Computed values

Q: What does DFT-r2SCAN give for Ru diffusion by exchange with a vacancy in cubic Ni3Si in Pm-3m (substituting for Ni, as a complex with a vacant Ni site) (remark: not checked against measurements; an upper bound; activation energies built on it missed their lab check)?
A: The activation energy for migration in three dimensions is 1.25 eV and the peak energy of the highest impurity–vacancy exchange step, measured from the most strongly bound impurity–vacancy pair is 1.23 eV.

Task: estimate the PBEsol on r2SCAN geometries result for Sb diffusion by exchange with a vacancy in hexagonal Pd2Si in P-62m (substituting for Pd, as a complex with a vacant Pd site) (remark: not checked against measurements; the whole cell distorts, so it may depend on the cell's size; an upper bound; activation energies built on it missed their lab check).
Answer: in-plane migration barrier, (001) plane 1.39 eV, upper bound on the barrier to 3D long-range migration, Em 2.51 eV and peak energy of the highest impurity–vacancy exchange step, measured from the most strongly bound impurity–vacancy pair 1.25 eV

Task: estimate the PBEsol on r2SCAN geometries result for Ir diffusion by exchange with a vacancy in hexagonal MoP in P-6m2 (substituting for P, as a complex with a vacant P site) (remark: not checked against measurements; an upper bound; activation energies built on it missed their lab check).
Answer: in-plane migration barrier, (001) plane 1.92 eV, upper bound on the barrier to 3D long-range migration, Em 3.68 eV and peak energy of the highest impurity–vacancy exchange step, measured from the most strongly bound impurity–vacancy pair 1.32 eV

Q: What does DFT-r2SCAN give for migration of the vanadium interstitial in cubic Mo3Si in Pm-3n (remark: not checked against measurements)?
A: The activation energy for migration in three dimensions is 0.67 eV and the formation energy of the highest transition state for V migration, referenced to bulk V is 6.99 eV.

Task: estimate the PBEsol on r2SCAN geometries result for Be diffusion by exchange with a vacancy in cubic ZrN in Fm-3m (substituting for Zr, as a complex with a vacant Zr site) (remark: not checked against measurements; activation energies built on it missed their lab check).
Answer: activation energy for migration in three dimensions 3.31 eV and peak energy of the highest impurity–vacancy exchange step, measured from the most strongly bound impurity–vacancy pair 0.65 eV

Q: What does RPBE on r2SCAN geometries give for Zn migration by the interstitial mechanism in RuSi in Pm-3m (remark: not checked against measurements)?
A: The activation energy for migration in three dimensions is 0.90 eV and the formation energy of the highest transition state for Zn migration, referenced to bulk Zn is 6.98 eV.

Task: estimate the RPBE on r2SCAN geometries result for migration of the Ga interstitial in tetragonal Ta4N5 in I4/m (remark: not checked against measurements; a lower path may be missing).
Answer: Em along [001] 3.71 eV, upper bound on the barrier to 3D long-range migration, Em 4.43 eV and formation energy of the highest transition state for Ga migration, referenced to bulk Ga 7.10 eV

Task: estimate the optB86b-vdW on r2SCAN geometries result for Nb migration by the interstitial mechanism in Ta4N3 in I4/mmm (vacancy-ordered rock-salt structure) (remark: not checked against measurements).
Answer: in-plane migration barrier, (001) plane 2.13 eV, activation energy for migration in three dimensions 2.85 eV and formation energy of the highest transition state for Nb migration, referenced to bulk Nb 10.70 eV

Q: What does DFT-r2SCAN give for Pd migration by the vacancy mechanism in HfN in Fm-3m (on N's site, paired with a vacancy of N) (remark: not checked against measurements; activation energies built on it missed their lab check)?
A: The activation energy for migration in three dimensions is 3.31 eV and the peak energy of the highest impurity–vacancy exchange step, measured from the most strongly bound impurity–vacancy pair is 2.83 eV.

Task: estimate the PBEsol on r2SCAN geometries result for Sc diffusion by exchange with a vacancy in cubic Au in Fm-3m (substituting for Au, as a complex with a vacant Au site) (remark: not checked against measurements).
Answer: activation energy for migration in three dimensions 0.95 eV, peak energy of the highest impurity–vacancy exchange step, measured from the most strongly bound impurity–vacancy pair 0.95 eV and solute–vacancy binding energy (positive = attractive) 0.00 eV

Task: estimate the optB86b-vdW on r2SCAN geometries result for Pd diffusion by exchange with a vacancy in cubic AlRu in Pm-3m (starting from an Pd_Al–V_Al pair, whose minimum-energy arrangement puts Pd on the Ru sublattice) (remark: not checked against measurements; a structure wasn't relaxed in its final electronic state; a lower, disordered structure isn't counted; an upper bound; activation energies built on it missed their lab check).
Answer: activation energy for migration in three dimensions 3.17 eV and peak energy of the highest impurity–vacancy exchange step, measured from the most strongly bound impurity–vacancy pair 1.07 eV

Q: What does PBEsol on r2SCAN geometries give for Ti diffusion by exchange with a vacancy in hexagonal AlV2C in P63/mmc (substituting for Al, as a complex with a vacant Al site) (remark: not checked against measurements; activation energies built on it missed their lab check)?
A: The in-plane migration barrier, (001) plane is 1.01 eV and the peak energy of the highest impurity–vacancy exchange step, measured from the most strongly bound impurity–vacancy pair is 1.01 eV.

Task: estimate the DFT-r2SCAN result for the Mo adatom on Si-terminated C11b MoSi2(101) (ideal cut, lowest-energy termination) (remark: this method missed its lab check on pure metals' adatoms; a lower path may exist; this ideal face wouldn't be stable in equilibrium).
Answer: hopping barrier across [010] 1.65 eV

Task: estimate the DFT-r2SCAN result for Nb diffusion by exchange with a vacancy in tetragonal Al2Cu in I4/mcm (substituting for Al, as a complex with a vacant Al site) (remark: not checked against measurements; activation energies built on it missed their lab check).
Answer: in-plane migration barrier, (110) plane 1.70 eV, upper bound on the barrier to 3D long-range migration, Em 3.22 eV and peak energy of the highest impurity–vacancy exchange step, measured from the most strongly bound impurity–vacancy pair 1.70 eV

Q: What does DFT-HSE06 give for Ni migration by the interstitial mechanism in HfSiO4 in I41/amd (path: the lowest for long-range travel along one line, charge 0) (remark: not checked against measurements)?
A: The migration barrier Em is 0.15 eV, the volume of migration, defined as +∂Em/∂p is 0.0 Å3, the rate of change of the diffusion barrier with equibiaxial tensile strain in the (001) plane is -18 meV/%, the (∂Em/∂ε)_min over orientations, uniaxial stress along [100], tension positive is -9 meV/% and the maximum strain derivative of the migration barrier over orientations, uniaxial stress along [100] (tensile strain positive) is -8 meV/%.

Task: estimate the DFT-PBEsol result for diffusion of B-site Ca via B vacancies in c-BN (path: the lowest for long-range travel, charge -4) (remark: not checked against measurements).
Answer: migration barrier Em 3.77 eV, volume of migration, defined as +∂Em/∂p 0.2 Å3, dE_m/dε for in-plane biaxial strain, (001) plane (ε > 0 in tension, min. over orientations) -128 meV/%, rate of change of the diffusion barrier with equibiaxial tensile strain in the (001) plane, highest value over orientations 212 meV/%, (∂Em/∂ε)_min over orientations, uniaxial stress along [110], tension positive -225 meV/% and maximum strain derivative of the migration barrier over orientations, uniaxial stress along [110] (tensile strain positive) 210 meV/%

Task: estimate the optB86b-vdW on r2SCAN geometries result for Re migration by the vacancy mechanism in W in Pm-3n (on W's site, paired with a vacancy of W) (remark: not checked against measurements).
Answer: Em along [100] 2.96 eV, upper bound on the barrier to 3D long-range migration, Em 3.16 eV, peak energy of the highest impurity–vacancy exchange step, measured from the most strongly bound impurity–vacancy pair 2.94 eV and solute–vacancy binding energy (positive = attractive) 0.06 eV

Q: What does RPBE give for interstitial H diffusion along the (101) twin boundary in MnP-type NiSi (remark: not checked against measurements; some host atoms leave their sites in the lowest form)?
A: The Em along [010] is 0.69 eV, the Em along [-101] is 0.82 eV, the lowest activation energy for migration along the boundary minus that in the bulk is 0.43 eV and the migration barrier in the easiest direction minus the bulk's, plus the segregation energy is -0.25 eV.

Q: What does DFT-r2SCAN give for migration of the Ti interstitial in C-type Y2O3 (path: the lowest for long-range travel, charge +2) (remark: not checked against measurements)?
A: The migration barrier Em is 2.09 eV and the volume of migration, defined as +∂Em/∂p is 3.8 Å3.

Q: What does optB86b-vdW on r2SCAN geometries give for Ni diffusion by exchange with a vacancy in cubic TiRu in Pm-3m (substituting for Ti, as a complex with a vacant Ti site) (remark: not checked against measurements; an upper bound; activation energies built on it missed their lab check)?
A: The activation energy for migration in three dimensions is 2.58 eV and the peak energy of the highest impurity–vacancy exchange step, measured from the most strongly bound impurity–vacancy pair is 2.17 eV.

Q: What does PBEsol on r2SCAN geometries give for Pt migration by the interstitial mechanism in TiB2 in P6/mmm (remark: not checked against measurements)?
A: The in-plane migration barrier, (001) plane is 2.37 eV, the activation energy for migration in three dimensions is 3.20 eV, the true interstitial energy above the ground-state configuration on a host lattice site is 1.90 eV and the diffusion barrier between interstitial sites, excluding paths that rest on a host atom's site is 0.47 eV.

Q: What does RPBE on r2SCAN geometries give for Ir migration by the interstitial mechanism in TiC in Fm-3m (remark: not checked against measurements)?
A: The activation energy for migration in three dimensions is 1.51 eV and the formation energy of the highest transition state for Ir migration, referenced to bulk Ir is 8.82 eV.

Q: What does DFT-HSE06 give for migration of the Ta interstitial in hexagonal La2O3 in P-3m1 (path: the lowest for long-range travel within one plane, charge +2) (remark: not checked against measurements)?
A: The migration barrier Em is 2.32 eV.

Task: estimate the DFT-PBEsol result for diffusion of the pair of substitutional Mn and a vacancy on Al sites along the Σ5 (310)[001] symmetric tilt grain boundary in L12 Al3Sc (remark: not checked against measurements).
Answer: Em along [001] 2.15 eV, Em along [1-30] 3.53 eV, lowest activation energy for migration along the boundary minus that in the bulk 0.96 eV and migration barrier in the easiest direction minus the bulk's, plus the segregation energy -1.47 eV

Q: What does DFT-PBEsol give for O-vacancy hopping along the (100) twin boundary in monoclinic ZrO2 (in the +2 charge state) (remark: the same calculation in r2SCAN missed its lab check; no finite-size charge correction)?
A: The Em along [010] is 0.82 eV, the Em along [001] is 0.69 eV and the lowest activation energy for migration along the boundary minus that in the bulk is 0.01 eV.

Task: estimate the DFT-r2SCAN result for Pd diffusion by exchange with a vacancy in tetragonal Ti2CN in I41/amd (atomically ordered alloy, impurity substituting for titanium and paired with a vacant titanium site) (remark: not checked against measurements; activation energies built on it missed their lab check).
Answer: activation energy for migration in three dimensions 3.73 eV and peak energy of the highest impurity–vacancy exchange step, measured from the most strongly bound impurity–vacancy pair 1.63 eV

Q: What does RPBE give for diffusion of Ni-site Ga via Ni vacancies in Ni (path: the lowest for long-range travel)?
A: The migration barrier Em is 1.14 eV.

Task: estimate the PBEsol on r2SCAN geometries result for Al diffusion by exchange with a vacancy in cubic Ag in Fm-3m (substituting for Ag, as a complex with a vacant Ag site) (remark: not checked against measurements).
Answer: activation energy for migration in three dimensions 0.58 eV, peak energy of the highest impurity–vacancy exchange step, measured from the most strongly bound impurity–vacancy pair 0.56 eV and solute–vacancy binding energy (positive = attractive) -0.05 eV

Q: What does RPBE on r2SCAN geometries give for La migration by the vacancy mechanism in Ti3SiC2 in P63/mmc (on Si's site, paired with a vacancy of Si) (remark: not checked against measurements; activation energies built on it missed their lab check)?
A: The in-plane migration barrier, (001) plane is 0.62 eV and the peak energy of the highest impurity–vacancy exchange step, measured from the most strongly bound impurity–vacancy pair is 0.37 eV.

Task: estimate the DFT-PBEsol result for migration of the F interstitial in ZnSe (path: the lowest for long-range travel, charge -1) (remark: not checked against measurements).
Answer: migration barrier Em 1.08 eV, volume of migration, defined as +∂Em/∂p -1.7 Å3, dE_m/dε for in-plane biaxial strain, (001) plane (ε > 0 in tension, min. over orientations) -31 meV/%, rate of change of the diffusion barrier with equibiaxial tensile strain in the (001) plane, highest value over orientations 24 meV/%, (∂Em/∂ε)_min over orientations, uniaxial stress along [110], tension positive -54 meV/% and maximum strain derivative of the migration barrier over orientations, uniaxial stress along [110] (tensile strain positive) 23 meV/%

Q: What does PBEsol on r2SCAN geometries give for Mg diffusion by exchange with a vacancy in cubic NbC in Fm-3m (substituting for Nb, as a complex with a vacant Nb site) (remark: not checked against measurements; the ideal crystal is unstable in this method; activation energies built on it missed their lab check)?
A: The activation energy for migration in three dimensions is 5.25 eV and the peak energy of the highest impurity–vacancy exchange step, measured from the most strongly bound impurity–vacancy pair is 2.86 eV.

Task: estimate the optB86b-vdW on r2SCAN geometries result for migration of the Rh interstitial in trigonal Nb2N in P-31m (remark: not checked against measurements; a lower, disordered structure isn't counted).
Answer: in-plane migration barrier, (001) plane 0.66 eV, activation energy for migration in three dimensions 1.85 eV and formation energy of the highest transition state for Rh migration, referenced to bulk Rh 5.79 eV